HSE06 ΔSCF on r2SCAN geometries gives a S–Zn defect pair ($\mathrm{S_{O}}$–$\mathrm{Zn_{Ga}}$) in β-Ga$_{2}$O$_{3}$ (C2/m, No. 12) (charge -1, on the O site with 3 Ga at 1.84 to 1.94 Å and the Ga site with 4 O at 1.84 to 1.87 Å, atom: Zn with 3 O at 1.89 to 1.93 Å and 1 S at 2.21 Å, part of the defect) (remark: such values missed their lab check, which had only other elements) a Zn 2p core-level binding energy shift relative to substitutional Zn on the Ga site in charge state -1 of 0.24 eV.
HSE06 ΔSCF on r2SCAN geometries gives a Zn atom (neighbours O at 1.92, 1.95, 1.98 and 2.04 Å; nearest metal Ga at 2.90 Å) in amorphous gallium zinc oxide with an atomic Ga:Zn ratio of 5:1 (defect-free, quenched sample 7) (remark: not checked against measurements; a learned potential made the glass) a XPS chemical shift ΔE$_{b}$ of the Zn 2p level relative to its mean in the defect-free film of 0.13 eV.
HSE06 ΔSCF on r2SCAN geometries predicts that a metal with a share of the trapped electrons at an O vacancy holding one H (charge -1; with two electrons trapped on metals) in amorphous indium zinc oxide with an atomic In:Zn ratio of 1:1 (remark: not checked against measurements; a learned potential made the glass; without the cell's charged background, about 0.2 eV higher per unit of positive charge; most sites may ionize in a larger cell; most sites are probably less stable than at charge +1) has a mean Zn 2p core-level binding-energy shift over 7 Zn sites (relative to the Zn mean in the defect-free film) of 0.04 eV, a min. ΔBE(Zn 2p) (7 Zn sites, vs. mean Zn BE of the defect-free film) of -0.39 eV and a Zn 2p core-level binding energy shift relative to the Zn average in the defect-free film (maximum over 7 sites where the atom is Zn) of 0.48 eV.
LAK ΔSCF on r2SCAN geometries predicts that a Zn atom (with a share of the trapped electrons; neighbours O at 1.93, 2.03 and 2.35 Å; nearest metal Zn at 2.45 Å; 1.66 Å from the defect) at an O vacancy holding one H (charge -1; as H on metal; the missing O was bonded to 1 Ga and 3 Zn; nearest metals Zn at 1.7 Å, Ga at 1.9 Å, Zn at 1.9 Å, Zn at 2.0 Å and Zn at 3.5 Å) in amorphous gallium zinc oxide with an atomic Ga:Zn ratio of 1:2 (remark: not checked against measurements; a learned potential made the glass; it may ionize in a larger cell; metals trap two of the electrons, and in HSE06 such forms are almost never as stable as charge +1; without the cell's charged background, about 0.2 eV higher per unit of positive charge) has a XPS chemical shift ΔE$_{b}$ of the Zn 2p level relative to its mean in the defect-free film of -0.47 eV.
LAK ΔSCF on r2SCAN geometries gives a Zn atom (neighbours O at 1.99, 2.00 and 2.02 Å; H at 1.67 Å; nearest metal Zn at 3.02 Å; 1.67 Å from the defect) at interstitial H (charge -1; as H on metal; nearest metals Zn at 1.7 Å, In at 2.0 Å, Zn at 2.5 Å, In at 3.1 Å and In at 3.3 Å) in amorphous In-Zn oxide (In:Zn = 2:1) (remark: not checked against measurements; a learned potential made the glass; usually not the lowest form at this charge; includes a lasting rearrangement of the glass; without the cell's charged background, about 0.2 eV higher per unit of positive charge) a XPS chemical shift ΔE$_{b}$ of the Zn 2p level relative to its mean in the defect-free film of 0.00 eV.
LAK ΔSCF on r2SCAN geometries predicts that a Zn atom (with a share of the trapped electrons; neighbours O at 1.98 and 1.99 Å; nearest metal Zn at 2.36 Å; 1.65 Å from the defect) at an O vacancy (charge 0; the missing O was bonded to 1 In and 3 Zn; nearest metals Zn at 1.6 Å, Zn at 2.1 Å, Zn at 2.3 Å, In at 2.6 Å and Zn at 3.3 Å) in amorphous indium zinc oxide with an atomic In:Zn ratio of 1:5 (remark: not checked against measurements; a learned potential made the glass) has a XPS chemical shift ΔE$_{b}$ of the Zn 2p level relative to its mean in the defect-free film of 0.54 eV.
LAK ΔSCF on r2SCAN geometries gives a Zn atom (with a share of the trapped electrons; neighbours O at 1.98, 2.00 and 2.01 Å; nearest metal In at 2.58 Å; 1.82 Å from the defect) at an O vacancy (charge 0; the missing O was bonded to 2 In and 2 Zn; nearest metals In at 1.8 Å, Zn at 1.8 Å, Zn at 2.5 Å, In at 2.7 Å and Zn at 3.1 Å) in amorphous In-Zn oxide (In:Zn = 1:2) (remark: not checked against measurements; a learned potential made the glass) a XPS chemical shift ΔE$_{b}$ of the Zn 2p level relative to its mean in the defect-free film of 0.05 eV.
r2SCAN ΔSCF gives a Zn atom (with a share of the trapped electrons; neighbours O at 1.98, 1.98 and 2.28 Å; nearest metal Ga at 2.38 Å; 2.39 Å from the defect) at interstitial H (charge -1; as a hydroxyl; nearest metals Ga at 2.3 Å, Zn at 2.4 Å, Zn at 2.6 Å, Zn at 2.7 Å and Zn at 2.9 Å) in amorphous gallium zinc oxide with an atomic Ga:Zn ratio of 1:1 (remark: not checked against measurements; a learned potential made the glass; metals trap two of the electrons; without the cell's charged background, about 0.2 eV higher per unit of positive charge) a XPS chemical shift ΔE$_{b}$ of the Zn 2p level relative to its mean in the defect-free film of -0.12 eV.
LAK ΔSCF on r2SCAN geometries gives a Zn atom (neighbours O at 1.94, 1.94, 1.98, 2.05 and 2.50 Å; nearest metal Ga at 2.78 Å) in amorphous indium gallium zinc oxide with an atomic ratio of In:Ga:Zn = 2:1:3 (defect-free, quenched sample 4) (remark: not checked against measurements; a learned potential made the glass) a XPS chemical shift ΔE$_{b}$ of the Zn 2p level relative to its mean in the defect-free film of 0.01 eV.
r2SCAN ΔSCF gives a Zn atom (neighbours O at 1.93, 1.93, 2.07 and 2.09 Å; nearest metal Zn at 2.71 Å; 3.06 Å from the defect) at interstitial H (charge +1; as a hydroxyl; nearest metals Zn at 2.5 Å, Ga at 2.7 Å, In at 2.8 Å, Zn at 3.0 Å and Zn at 3.1 Å) in amorphous indium gallium zinc oxide with an atomic ratio of In:Ga:Zn = 1:3:6 (remark: not checked against measurements; a learned potential made the glass; without the cell's charged background, about 0.2 eV higher per unit of positive charge) a XPS chemical shift ΔE$_{b}$ of the Zn 2p level relative to its mean in the defect-free film of 0.63 eV.
r2SCAN ΔSCF predicts that a Zn atom (neighbours O at 1.95, 1.97, 1.99 and 2.02 Å; nearest metal Zn at 2.90 Å; 2.44 Å from the defect) at interstitial H (charge +1; as a hydroxyl; nearest metals Zn at 2.4 Å, Zn at 2.6 Å, Zn at 3.1 Å, Ga at 3.1 Å and Zn at 3.1 Å) in amorphous Ga-Zn oxide (Ga:Zn = 1:5) (remark: not checked against measurements; a learned potential made the glass; without the cell's charged background, about 0.2 eV higher per unit of positive charge) has a XPS chemical shift ΔE$_{b}$ of the Zn 2p level relative to its mean in the defect-free film of 0.25 eV.
HSE06 ΔSCF on r2SCAN geometries predicts that a metal with a share of the trapped electrons at an O vacancy (charge 0) in amorphous In-Ga-Zn oxide (In:Ga:Zn = 1:1:4) (remark: not checked against measurements; a learned potential made the glass) has a mean Zn 2p core-level binding-energy shift over 22 Zn sites (relative to the Zn mean in the defect-free film) of 0.11 eV, a min. ΔBE(Zn 2p) (22 Zn sites, vs. mean Zn BE of the defect-free film) of -0.25 eV, a Zn 2p core-level binding energy shift relative to the Zn average in the defect-free film (maximum over 22 sites where the atom is Zn) of 0.80 eV and a 1-sigma scatter of the Zn 2p core-electron binding energy shift (ΔCEBE) across 22 sites where the atom concerned is zinc of 0.29 eV.
LAK ΔSCF on r2SCAN geometries gives a Zn atom (neighbours O at 1.97, 1.99 and 2.00 Å; H at 1.58 Å; nearest metal Zn at 2.91 Å; 1.58 Å from the defect) at an O vacancy holding one H (charge -1; as H on metal; the missing O was bonded to 1 In, 1 Ga and 2 Zn; nearest metals In at 1.7 Å, Zn at 2.1 Å, Zn at 2.2 Å, Ga at 2.6 Å and Ga at 3.5 Å) in amorphous In-Ga-Zn oxide (In:Ga:Zn = 1:1:2) (remark: not checked against measurements; a learned potential made the glass; metals trap two of the electrons, and in HSE06 such forms are almost never as stable as charge +1; without the cell's charged background, about 0.2 eV higher per unit of positive charge) a XPS chemical shift ΔE$_{b}$ of the Zn 2p level relative to its mean in the defect-free film of 0.31 eV.